First-principles data

Within transition-state theory on ωB97M-V//r2SCAN+rVV10, the reaction O-HfCl3* + H2O2 → O-HfCl2(OOH)* + HCl (co-reactant's ligand exchange; following O-H* + HfCl4 → O-HfCl3* + HCl; the grafted Hf is bonded to one O and one OH of the surface) on alpha-cristobalite SiO$_2$ (101) surface, single silanol coverage 4.9 /nm² (A = 1.63 nm² per surface cell) (remark: r2SCAN+rVV10 missed its lab check on barriers; the products lie above the transition state) is found to have a log10 of the rate constant of crossing the barrier in s⁻¹ (from the adsorbed state, 400 °C) of 4.2.

Within LAK on r2SCAN geometries, an O atom (bonded to 2 Ga; to 2 Ga and 1 Zn without the defect; 2.41 Å from the defect) at an O vacancy holding one H (charge -1; as H on metal; the missing O was bonded to 1 In, 2 Ga and 1 Zn; nearest metals Ga at 1.9 Å, Ga at 2.2 Å, In at 2.3 Å, Ga at 2.9 Å and Zn at 3.0 Å) in low-density non-crystalline InGaZnO$_4$ (mass density 4.75 g/cm³) (remark: such values missed their lab check; a learned potential made the glass; metals trap two of the electrons, and in HSE06 such forms are almost never as stable as charge +1) is found to have a quadrupole coupling C_Q of ¹⁷O of -5.24 MHz.